Calculated properties

Crystal; Symmetry; Case; Theory; Remark; Calculated VBM–CBM gap [eV]; experiment
triclinic C14H14I2N2OZn; P-1, triclinic; -; rMS-RPBEl; -; 2.21; -
Ca3Ga2O6; I4/mmm; +2% uniaxial strain along [100], other dimensions held; PBEsol+D3; -; 1.39; -
orthorhombic MoO3; Cmcm, orthorhombic; ε = +2% along [100], all other strain components zero; DFT-HSE06; -; 1.09; unstrained MoO3 (Pnma): optical gap = 3.05 eV
HfTiPd2Ni2Al2; Pmn21; +2% biaxial strain in the (001) plane; vdW-DF2; -; 0.00; -
triclinic C6H12Se2; P-1, triclinic; P = 1 GPa; M08-HX; -; 5.08; -
ScPS4; P-1; -2.25% biaxial strain in the (001) plane; r2SCAN+D3(BJ); -; 2.06; -
FePtSe4; P21/c; -; DFT-HSE06; doubtful: it relaxed to a cell whose proportions differ from the given one's by over 8%; 0.53; -
trigonal Ti2MoSe3Te3; P3m1, trigonal; -; DFT-HSE06; -; 0.00; -
tetragonal AgPt6Zr; P4/mmm, tetragonal; (001)-plane biaxial strain: +2.4%, cell clamped out of plane; DFT-r2SCAN; -; 0.00; -
monoclinic Zn2CsI5; C2, monoclinic; -; HISS+SOC; -; 4.24; -
NaCl-type ZnS; -; (001)-plane biaxial strain: -2.4%, cell clamped out of plane; DFT-HSE06; doubtful; 0.61; unstrained ZnS (sphalerite, F-43m): band gap = 3.6 eV (at Γ)
anatase TiO2; I41/amd, tetragonal; -3% (001) biaxial strain; GFN1-xTB (tight binding); -; 1.82; unstrained TiO2 (anatase, I41/amd): band gap = 3.2 eV
monoclinic Ti8C2N3; C2/m, monoclinic; -; DFT-HSE06; -; 0.00; -
monoclinic Hg3CdZnS2Te3; Pm, monoclinic; +1% (001) biaxial strain; SOGGA; -; 0.00; -
cubic RhCuRb2F6; Fm-3m, cubic; -; M08-SO; -; 6.26; -
monoclinic Ge2TeSe6; C2/m, monoclinic; (010)-plane biaxial strain: +1.6%, cell clamped out of plane; DFT-HSE06; -; 0.00; -
Ru3Ag2Co7; P3m1; -; rMS-RPBEl; -; 0.00; -
IrIn2BiO8; Cmmm; -; DFT-HSE06; -; 1.39; -
cubic CoPO; P213, cubic; -; CAM-B3LYP; -; 5.97; -
Sn6In6P2N; C2/m; on the lattice of Ti6In6P2N; DFT-r2SCAN; -; 0.00; -
CsInBiH; P3m1; -1% biaxial strain in the (0001) plane; DFT-HSE06; doubtful; 0.56; -
tetragonal Ag4Mg2Ca; I4/mmm, tetragonal; -; DFT-HSE06; -; 0.00; -
Cs2InH5; P4/mmm; +2% uniaxial strain along [110], other dimensions held; DSH; -; 3.75; -
orthorhombic GeSeTe; I212121, orthorhombic; -; GW (G₀W₀@PBEsol); -; 1.69; -